Calculations on Sr4SeS5 in Cm with DFT-PBEsol yield a static dielectric constant of 21.2.

Calculations on InGa5Sb6 (indium gallium antimonide) in No. 146 with DFT-r2SCAN yield an atomic volume of 29.8 Å³/atom.

Calculations on Ta2O5 (tantalum oxide) in No. 65 (pressurized to 9 GPa) with DFT-HSE06 yield a longest Ta bond length in the first coordination shell of 2.172 angstrom and a relative change in volume ΔV/V_0 of -3.417 %.

Calculations on ordered In0.5Al0.5P in No. 115 (+3% isotropic strain within the (001) plane) with vdW-DF2 yield a computed minimum direct band gap of 0.939 eV. In the lab, In0.5Al0.5P (alloy, F-43m) shows a smallest direct gap of 2.61 eV (film, 6e+17 carriers per cm³, p-type cladding layer in laser structure, photoreflectance).

With r2SCAN+D3(BJ), we obtain for CdLi2SSeSiTe2 in No. 8 (remark: doubtful) a static dielectric constant of 8.8.

With r2SCAN+SOC, we obtain for LaLuSeS in Cm an electronic density of states near the Fermi level (within about 0.4 eV) of 0.422 states/eV per atom.

Calculations on As4CdGeIn2 in No. 121 (same cell size and shape as CdIn2SiAs4) with DFT (LDA) yield a computed bandgap energy of 0.00 eV.

Calculations on AlHfNaO6Pb in No. 146 with HISS+SOC yield an ω_max(Γ) of the simulation cell of 780.0 1/cm and a ΔE_mix vs. R3 NaAlPb2O6 and R3 NaAlHf2O6 of 4.593 meV/atom.

With MS1, we obtain for YInGe2O7 in C2 (remark: doubtful: the cell and its end members may not have kept one structure) a ΔE_mix vs. C2/m In2Ge2O7 and C2/m Y2Ge2O7 of -3.089 meV/atom.

Calculations on HfTiCu intermetallic in No. 107 with PET-OMat-S (machine-learned potential) yield a formation energy from the elements of -0.13 eV/atom.

With DFT (LDA), we obtain for SnPtS4 (tin platinum sulfide) in No. 10 a formation energy from the elements of -0.34 eV/atom.

With DFT-PBEsol, we obtain for LiScPb2O6 (lithium scandium lead oxide) in No. 146 (under uniaxial strain of +1.6% in the [11-20] direction) (remark: without LO-TO splitting) a top zone-centre optical mode of 565 1/cm.

With optB86b-vdW, we obtain for TiHg in Pmma a net spin moment of 0.57 μB/atom.

With PET-MAD-S 1.6 (machine-learned potential), we obtain for ordered ZnS0.6Te0.4 in No. 119 an atomic volume of 22.9 Å³/atom.

Calculations on Ba2Nb2O7 in C2/m (+1.5% uniaxial strain along [010]) with mBEEF yield an elastic strain energy of 0.284 meV/atom and a σ (uniaxial, tension positive) of 0.420 GPa.

With DFT-PBEsol, we obtain for Cd4SnGeO8 in C2/m (+1% biaxial strain in the (010) plane) a lowest optical phonon frequency at Γ (imaginary shown as negative) of 56.55 1/cm.

With DFT-PBEsol, we obtain for ordered Mo1.5W0.5O3 in No. 146 a Hill shear modulus of 174.4 GPa, an aggregate Young's modulus Y (VRH) of 438.5 GPa, an ω_max(Γ) of the simulation cell of 726.4 1/cm, a ΔE_mix vs. R-3c Mo2O3 and R-3c W2O3 of -7.088 meV/atom, a ν (Hill average) of 0.257 and a longitudinal sound velocity v_l (polycrystalline) of 7.652 km/s.

Calculations on Zr2PdAl3 intermetallic in No. 166 with HSE12s yield an electronic density of states near the Fermi level (within about 0.2 eV) of 0.646 states/eV per atom.

With DFT (LDA), we obtain for Ta2ZnAl intermetallic in No. 139 an atomic volume of 15.6 Å³/atom.

With MACE-MPA-0 (machine-learned potential), we obtain for B2CsNbO6 in No. 166 a compression modulus of 60 GPa.

With DFT-PBEsol, we obtain for InCdGaF6 (indium cadmium gallium fluoride) in No. 149 ((0001) biaxial strain, ε_∥ = +3.6%, ε_⊥ = 0) a lowest optical phonon frequency at Γ (imaginary shown as negative) of 32.16 1/cm, a mean electronic dielectric constant ε_∞ of 2.680, a long-wavelength refractive index n_∞ averaged over polarisation directions of 1.637 and an optical birefringence (extraordinary minus ordinary) of -0.020.

With MACE-MPA-0 (machine-learned potential), we obtain for WPt intermetallic in No. 38 (remark: without LO-TO splitting) a top zone-centre optical mode of 130 1/cm.

Calculations on Ti3S2Se4 in P-3m1 with rVV10 yield a compression modulus of 40 GPa.

Calculations on Pb2ClF5 in I4mm with MS2 (remark: doubtful: it includes the strain energy of another functional's geometry) yield a formation energy from the elements of -1.88 eV/atom.